Calculated properties

[r²SCAN+rVV10] Zn0.73Hf0.2Ga0.07O1.235 glass (remark: a learned potential made the glass; this method failed its lab check; its conductivities tend to be low): kAF (T = 300 K) = 0.719 W/(m·K), Dth at room temperature = 0.276 mm²/s
[r²SCAN+rVV10] aluminum barium oxynitride glass (Ba/(Al+Ba) = 0.11, N/(N+O) = 0.43) (remark: a learned potential made the glass; this method failed its lab check; its conductivities tend to be low): kAF (T = 300 K) = 1.15 W/(m·K), Dth at room temperature = 0.515 mm²/s
[r²SCAN+rVV10] Hf0.6Al0.19Zr0.16Ti0.05O1.905 glass (remark: a learned potential made the glass; this method failed its lab check; its conductivities tend to be low): kAF (T = 300 K) = 0.858 W/(m·K), Dth at room temperature = 0.341 mm²/s
[r²SCAN+rVV10] Ta0.59Nb0.41O2.5 glass (remark: a learned potential made the glass; this method failed its lab check; its conductivities tend to be low): kAF (T = 300 K) = 0.682 W/(m·K), Dth at room temperature = 0.325 mm²/s
[r²SCAN+rVV10] Zn0.54In0.46O1.23 glass (remark: a learned potential made the glass; this method failed its lab check; its conductivities tend to be low): kAF (T = 300 K) = 0.776 W/(m·K), Dth at room temperature = 0.298 mm²/s
[r²SCAN+rVV10] amorphous Si81N19 at 2.513 g/cm³ (remark: a learned potential made the glass; this method failed its lab check; its conductivities tend to be low): kAF (T = 300 K) = 0.797 W/(m·K), Dth at room temperature = 0.439 mm²/s
[r²SCAN+rVV10] Si–C–N glass (45 at.% Si, 16 at.% C and 39 at.% N, mass density 2.666 g cm⁻³) (remark: a learned potential made the glass; this method failed its lab check; its conductivities tend to be low): kAF (T = 300 K) = 1.28 W/(m·K), Dth at room temperature = 0.657 mm²/s
[r²SCAN+rVV10] As0.28Sb0.32S0.4 glass (remark: a learned potential made the glass; this method failed its lab check; its conductivities tend to be low): kAF (T = 300 K) = 0.172 W/(m·K), Dth at room temperature = 0.122 mm²/s